m-Hf0.5Zr0.5O2 (011) slab in vacuum (P21/c, 8 cation layers), alternating Hf/Zr planes, under +3% in-plane biaxial strain, no adsorbates by r2SCAN+rVV10 (remark: the same calculation in HSE06 missed its lab check; the k-mesh can miss a band edge) -> ionisation energy from the bulk band edge (face with the higher vacuum level) 6.25 eV, ionization energy from the bulk VBM at the surface with the lower vacuum level 6.18 eV
a free-standing (100) film of 5 cation layers cut from antipolar orthorhombic (Pbca) ZrO2, indexed on a 10.1 × 5.3 × 5.1 Å cell, bare by one-shot HSE06 on r2SCAN+rVV10 orbitals and geometries (remark: this method missed its lab check; it may have no barrier to the lower form; only metastable; the k-mesh can miss a band edge) -> ionisation energy from the bulk band edge (face with the higher vacuum level) 8.51 eV, ionization energy from the bulk VBM at the surface with the lower vacuum level 8.44 eV